First-principles data

formula & system & method & energy relative to the unstrained structure [meV atom⁻¹] & mean in-plane stress (negative in compression) [GPa] \\
\hline
pyrochlore-type scandium disilicate & (111) plane strained biaxially by -2% & r²SCAN & 12.01 & -10.88 \\